reactant complex of the gas-phase protolysis Ir(Me-amd)(CO)2 + CH3OH → Ir(CH3O)(CO)2 + HMe-amd, singlet; HMe-amd: N,N'-dimethylacetamidine, Me-amd: N,N'-dimethylacetamidinate
functional: ωB97M-V//ωB97X-D3(BJ)
remark: not checked against measurements
enthalpy relative to the separated reactants at 298 K: -26.8 kJ/mol

the product complex of the gas-phase ligand exchange InF3 + SiH2Cl2 → InHF2 + SiHCl2F, singlet
functional: r2SCAN-D4//ωB97X-D3(BJ)
remark: not checked against measurements
enthalpy relative to the separated reactants at 298 K: -172.7 kJ/mol

reactant complex of the gas-phase abstraction Rh(EtCp)(CO)2 + OH → Rh(cyclo[C(CH2CH2)CHCHCHCH])(CO)2 + H2O, S = 1/2
functional: PW6B95-D3(BJ)//ωB97X-D3(BJ)
remark: not checked against measurements
enthalpy relative to the separated reactants at 298 K: -72.6 kJ/mol

the product complex of the gas-phase ligand exchange Ti(CH3)I3 + Al(CH3)3 → Ti(CH3)2I2 + Al(CH3)2I, singlet
functional: r2SCAN-D4//ωB97X-D3(BJ)
remark: not checked against measurements
enthalpy relative to the separated reactants at 298 K: -30.8 kJ/mol